Calculations on La6PdGa3 (Pnnm) with r²SCAN yield an average net Bader charge per La atom of 1.09 e, an average net Bader charge per Pd atom of -1.74 e and an average net Bader charge per Ga atom of -1.60 e.

With r²SCAN, we obtain for Ba₃Li₄As₄ (Immm) a splitting of the top two valence bands of 0.10 eV.